First-principles data

ωB97X-D3(BJ) predicts that the reactant-side complex (gas-phase insertion, RhCl(PF3)2 + SiCl2 → Rh(SiCl3)(PF3)2) (multiplicity = 1) has a Rh–Cl separation for the bond that undergoes scission in the reaction of 2.41 Å, a Rh-Cl Mayer bond order (bond broken by the reaction) of 0.49, a Rh-Si bond distance (bond that forms during the reaction) of 3.18 Å, a MBO of the Rh–Si bond that forms in the reaction of 0.04, a Si-Cl bond distance (bond that forms during the reaction) of 2.31 Å and a MBO of the Si–Cl bond that forms in the reaction of 0.70.